crystal	space group	functional	CIELAB lightness L*	a* value	CIELAB b*	metric chroma C*ab
intermetallic V4FeRu3	Pmmm	r²SCAN	80	0.00	-5	5
intermetallic Y2InGa9	P4/mmm	r²SCAN	92	-1	1	2
RhCuZnGa	F-43m	r²SCAN	74	2	11	11
Pt5ZnAs (platinum zinc arsenide)	P4/mmm	r²SCAN	86	0.00	1	2
BaAu3P (barium gold phosphide)	Cmcm	r²SCAN	75	0.00	7	7
intermetallic Y2ZrPt2	P4/mbm	r²SCAN	78	-1	5	5
intermetallic Ti2Pd2Zn	P4/mbm	r²SCAN	83	-3	7	7
intermetallic Mg2Pd3Au4	C2/m	r²SCAN	80	2	5	5
Ru2MnSn	Fm-3m	r²SCAN	76	1	0.00	1
intermetallic Ru2TiIn	P4/mmm	r²SCAN	79	-1	0.00	1
Ta4Mo3Cr	P4/mmm	r²SCAN	76	2	-1	2
GdScGe (gadolinium scandium germanide)	I4/mmm	r²SCAN	75	1	5	6